formula, case, functional, remark, "Hf 4f7/2 core ionization energy (relative to the vacuum level of the surface with no adsorbate, calibrated using one experimental peak) [eV]"
hydroxylated m-ZrO2(001) at a bridging OH coverage of 7.5 nm⁻², "Hf atom (in C6H17HfN2O; bonded to 2 N and O, and to 3 O of the surface) of the adsorbed product of the step O-Hf(NEtMe)3* + H2O → O-Hf(NEtMe)2(OH)* + HNEtMe (earlier: Hf(NEtMe)4 binds at O-H and loses NEtMe as HNEtMe), coverage 0.93 per nm²", HSE06 ΔSCF on r²SCAN+rVV10 geometries, "its lab check passed, but had no case like this; its calibration, in a metal, may not carry over; the product may have lower forms; less sure for a transition metal in a compound", 20.69
OH-terminated amorphous HfO2 (6.7 OH nm⁻²), "surface Hf atom (bonded to 6 O, and to F of the adsorbate; 3.3 Å below the adsorbate-free surface's top heavy atom; one of 2 alike) beside intact adsorbed TaF5, coverage 0.84 per nm²", HSE06 ΔSCF on r²SCAN+rVV10 geometries, "its lab check passed, but had no case like this; one small patch, and a learned potential made the glass; its calibration, in a metal, may not carry over; less sure for a transition metal in a compound", 20.78
OH-terminated amorphous InGaZnO4 (6.9 OH nm⁻²), "Hf atom (bonded to 4 N, and to O of the surface) of intact adsorbed Hf(NEtMe)4, coverage 0.43 per nm²", PBEsol ΔSCF on r²SCAN+rVV10 geometries, "its lab check passed, but had no case like this; one small patch, and a learned potential made the glass; the surface is metastable, as it has a lower form; its calibration, in a metal, may not carry over; at best metastable, as a reacted form is lower; less sure for a transition metal in a compound", 19.85